DFT results

When Zn4SiGe3N8 (P1) is calculated with MACE-MPA-0 (machine-learned potential), the energy of formation is -0.40 eV per atom.

When Al2InSc3Y2N8 (Pm) is calculated with r²SCAN (remark: doubtful: it includes the strain energy of another functional's geometry), the energy of formation is -1.55 eV per atom.

When Al2CuRh (P4/mmm) is calculated with GGA-PBE, the energy of formation is -0.63 eV per atom.

When Mg2AlTaO6 (Fm-3m) is calculated with RPBE (remark: doubtful: it includes the strain energy of another functional's geometry), the energy of formation is -2.26 eV per atom.